Computed values

Within DFT (r2SCAN), BaHgSe₂O₆ (space group R3̄) is found to have an energy above hull of 61 meV/atom, a cohesive energy of 3.79 eV/atom, a density of 5.80 g/cm³ and a formation energy with spin-orbit coupling of -1.320 eV/atom.
AgPdZr₄ (space group Cmmm) was studied in DFT (r2SCAN), where its elastic constant (C11) equals 159 GPa, its elastic constant (C12) equals 104 GPa, its elastic constant (C13) equals 92.3 GPa, its elastic constant (C22) equals 152 GPa, its elastic constant (C23) equals 103 GPa and its elastic constant (C33) equals 158 GPa.
Within DFT (r2SCAN), SrCu2CdF8 (space group I-4) is found to have an energy above hull of 82 meV/atom, a cohesive energy of 4.01 eV/atom and a density of 4.97 g/cm³.
SrH₄S₃ (space group Pmc2₁) was studied in r2SCAN+rVV10 shifted to the HSE06 gap, where its onset of direct absorption at 1 per μm equals 5.17 eV, its calculated onset above band gap equals 0.22 eV, its onset of direct absorption at 10 per μm equals 5.38 eV, its direct absorption at 589 nm equals 0.00 per μm and its efficiency of an ideal solar cell 0.5 μm thick by direct absorption equals 0.0 %.
Within DFT (r2SCAN), CrRh5Pt2 (space group I4/mmm) is found to have a magnetic moment of 0.07 μB per atom.
FeSi-type RuSi (space group P213) was studied in DFT (r2SCAN), where its electron density of states mass equals 19 m_e, its effective density of conduction states at 300 K equals 2e+21 per cm³, its distance to the next conduction band equals 0.00 eV, its hole mass equals 2.0 m_e, its hole density of states mass equals 6.2 m_e and its effective density of valence states at 300 K equals 3.8e+20 per cm³.
Within r2SCAN+rVV10, C₉H₁₀N₃O₉Sm (space group P1̄) is found to have a nearest neighbours (C–C) of 1.38 Å and a nearest neighbours (Sm–O) of 2.31 Å.
Within DFT (r2SCAN), Tl₃TcSc₄ (space group P4/mmm) is found to have an interband ε2 (3 eV) of 16 and an interband ε2 (5 eV) of 8.0.